| Crystal | Case | Functional | Result |
|---|---|---|---|
| the first intermediate in the aqueous oxidation of the Si-Si bond of Si(OH)3-SiH2PH2 (a cluster model of phosphorus-doped silicon) by peracetic acid | 3 further explicit waters, etchant at 1 mol/L, multistep oxidation; at this point: adduct | ωB97M-V/SMD//B3LYP-D4 | Wiberg bond order between the central Si and the leaving Si 0.81; IAO-derived charge of the silicon center 1.51 e; IAO charge on the leaving Si 0.28 e |
| first transition state in the aqueous cleavage of the Si-Si bond of Si(OH)2-Si on an edge of a ten-atom cage cut from silicon and capped with H, as on a (100) face (a cluster model of silicon) by OH⁻ with N(CH3)4⁺ | 3 further explicit waters, etchant at 1 mol/L, its parts already together, associative path; at this point: Si-O forms | ωB97M-V/SMD//B3LYP-D4 | Wiberg bond order between the central Si and the leaving Si 0.88; IAO-derived charge of the silicon center 1.17 e; IAO charge on the leaving Si -0.04 e; forming-bond Si–O Wiberg index 0.19 |